When GaInAsBi (space group No. 160) is calculated with DFT-LDA, the volume per atom is 29.5 Å^3/atom.